Simulation summary

* B at the coincidence interface of Ir(111) with Si-terminated 3C-SiC(111), one solute atom per 0.77 nm², matched at 4:3 surface cells, rotated by 30°, SiC strained by 1.9% and 1.9%: RPBE (remark: the same calculation in r2SCAN missed its lab check; an idealized interface, with no sites tried inside the SiC; the conductor would break within itself first; includes a transfer of charge that parted faces wouldn't have) free-surface minus interface segregation energy per solute atom (Rice-Wang, negative = embrittling), with the solute on the SiC fracture surface -0.30 eV
* W segregated to the coincidence interface between Ru(0001) and Si-terminated 3C-SiC(111), one solute atom per 0.76 nm², matched at 4:3 surface cells, rotated by 30°, SiC strained by 1.4% and 1.4%: DFT-PBEsol (remark: the same calculation in r2SCAN missed its lab check; an idealized interface, with no sites tried inside the SiC; includes a transfer of charge that parted faces wouldn't have) free-surface minus interface segregation energy per solute atom (Rice-Wang, negative = embrittling), with the solute on the SiC fracture surface 3.11 eV
* Mg substituting for Al at the Σ5 (310)[001] symmetric tilt grain boundary in CsCl-type RuAl, one solute atom per 0.84 nm²: DFT-PBEsol (remark: not checked against measurements) Rice-Wang embrittlement energy per solute atom, signed negative for embrittlers and positive for cohesion enhancers, solute at its lowest-energy site on either fracture surface -0.36 eV
* Si-site C at the coincidence heterointerface of CoSi2(111) (Si termination) with TaN(0001) (WC prototype, N termination), one solute atom per 0.86 nm², matched at 7:12 surface cells, rotated by 10.9°, TaN strained by -2.2% and -2.2%: DFT (r2SCAN) (remark: this method missed its lab check; an idealized interface, with no sites tried inside the TaN; a lower structure may exist; the clean interface may be only metastable; the conductor would break within itself first; the fracture surfaces are metastable) free-surface minus interface segregation energy per solute atom (Rice-Wang, negative = embrittling), with the solute on the CoSi2 fracture surface 0.25 eV, change in Griffith work of interfacial separation due to the solute, per unit area, solute on the CoSi2 free surface after cleavage 0.05 J/m2
* S at the Cu(111)/TaN(0001) coincidence interface with Ta-terminated WC-type TaN, one solute atom per 0.66 nm², matched at 4:3 surface cells, rotated by 30°, TaN strained by -0.6% and -0.6%: DFT (r2SCAN) (remark: this method missed its lab check; an idealized interface, with no sites tried inside the TaN; the host has moments that may be an artifact; the conductor would break within itself first) free-surface minus interface segregation energy per solute atom (Rice-Wang, negative = embrittling), with the solute on the TaN fracture surface -3.67 eV, change in Griffith work of interfacial separation due to the solute, per unit area, solute on the TaN free surface after cleavage -0.89 J/m2
* Cl-doped Σ3 (111)[1-10] symmetric tilt grain boundary of fcc Rh, one solute atom per 0.75 nm²: DFT (r2SCAN) (remark: only its sign was checked against measurements; the host has moments that may be an artifact) Rice-Wang embrittlement energy per solute atom, signed negative for embrittlers and positive for cohesion enhancers, solute at its lowest-energy site on either fracture surface -4.87 eV, change in ideal work of separation per area, solute in its most stable free-surface site on either side -1.04 J/m2
* Cl at the Ru(0001)/β-Si3N4(0001) coincidence interface, one solute atom per 1.58 nm², matched at 25:3 surface cells, rotated by 30°, Si3N4 strained by 2.6% and 2.6%: RPBE (remark: the same calculation in r2SCAN missed its lab check; an idealized interface, with no sites tried inside the Si3N4; includes a transfer of charge that parted faces wouldn't have) free-surface minus interface segregation energy per solute atom (Rice-Wang, negative = embrittling), with the solute on the Si3N4 fracture surface -3.16 eV
* Si at the coincidence interface of Ru(0001) with Al-terminated α-Al2O3(0001), one solute atom per 0.76 nm², matched at 3:1 surface cells, rotated by 30°, Al2O3 strained by -1.6% and -1.6%: RPBE (remark: the same calculation in r2SCAN missed its lab check; an idealized interface, with no sites tried inside the Al2O3; the cell's two interfaces act on each other across the thin layer) free-surface minus interface segregation energy per solute atom (Rice-Wang, negative = embrittling), with the solute on the Ru fracture surface -0.46 eV
* interstitial N at the metastable form of the coincidence interface of Al-terminated θ-CuAl2(001) with Ta-terminated WC-type TaN(0001), one solute atom per 1.08 nm², matched at 3:15 surface cells, rotated by 15°, TaN strained by 0.1% and -3.7%: DFT-PBEsol (remark: the same calculation in r2SCAN missed its lab check; an idealized interface, with no sites tried inside the TaN; the clean interface may be only metastable; the conductor would break within itself first; the fracture surfaces are metastable) free-surface minus interface segregation energy per solute atom (Rice-Wang, negative = embrittling), with the solute on the CuAl2 fracture surface 0.23 eV
* Al at the Σ19 (116)[1-10] symmetric tilt grain boundary in bcc Mo, one solute atom per 0.61 nm²: DFT-PBEsol (remark: only its sign in r2SCAN was checked against measurements) Rice-Wang embrittlement energy per solute atom, signed negative for embrittlers and positive for cohesion enhancers, solute at its lowest-energy site on either fracture surface -0.63 eV
* In solute at the Σ7(21-30)[0001] STGB in hcp Ru, one solute atom per 0.61 nm²: DFT-PBEsol (remark: only its sign in r2SCAN was checked against measurements; the host has moments that may be an artifact) Rice-Wang embrittlement energy per solute atom, signed negative for embrittlers and positive for cohesion enhancers, solute at its lowest-energy site on either fracture surface -1.23 eV
* Pd-doped Σ11 (113)[1-10] symmetric tilt grain boundary in fcc Cu, one solute atom per 0.85 nm²: DFT-PBEsol (remark: only its sign in r2SCAN was checked against measurements) change in Griffith work of interfacial separation per solute atom (Rice-Wang, negative if embrittling), solute kept at the site where cleavage finds it 0.13 eV
* N at the Ru(0001)/bcc Ta(110) coincidence interface, one solute atom per 0.76 nm², matched at 6:5 surface cells, rotated by 19.5°, Ta strained by 0.2% and -1.8%: RPBE (remark: the same calculation in r2SCAN missed its lab check; an idealized interface, with no sites tried inside the Ta; the conductor would break within itself first) free-surface minus interface segregation energy per solute atom (Rice-Wang, negative = embrittling), with the solute on the Ta fracture surface -1.19 eV
* Si at the coincidence interface of Cu(111) with C-terminated 3C-SiC(-1-1-1), one solute atom per 0.72 nm², matched at 13:9 surface cells, rotated by 13.9°, SiC strained by -1.4% and -1.4%: DFT-PBEsol (remark: the same calculation in r2SCAN missed its lab check; an idealized interface, with no sites tried inside the SiC; includes a transfer of charge that parted faces wouldn't have) free-surface minus interface segregation energy per solute atom (Rice-Wang, negative = embrittling), with the solute on the SiC fracture surface -1.28 eV
* Mn at the Cu site of the metastable Σ5 (310)[001] symmetric tilt boundary in θ-phase CuAl2, one solute atom per 0.91 nm²: DFT (r2SCAN) (remark: not checked against measurements) Rice-Wang embrittlement energy per solute atom, signed negative for embrittlers and positive for cohesion enhancers, solute at its lowest-energy site on either fracture surface 0.08 eV, change in ideal work of separation per area, solute in its most stable free-surface site on either side 0.01 J/m2, free surface segregation energy E_seg (bulk CuAl2 substitutional reference, solute in its lowest-energy site on either fracture surface, exothermic negative) -0.09 eV
* interstitial O solute at the [1-10] Σ11 (113) symmetric tilt grain boundary in C1 CoSi2, one solute atom per 0.94 nm²: DFT (r2SCAN) (remark: not checked against measurements; the host has moments that may be an artifact; the fracture surfaces are metastable) change in Griffith work of interfacial separation per solute atom (Rice-Wang, negative if embrittling), solute kept at the site where cleavage finds it 0.21 eV, change in ideal work of separation per area, solute remaining where cleavage leaves it 0.04 J/m2, E_seg^FS of an interstitial solute from bulk CoSi2, solute kept at its as-cleaved position (negative = bound) -0.95 eV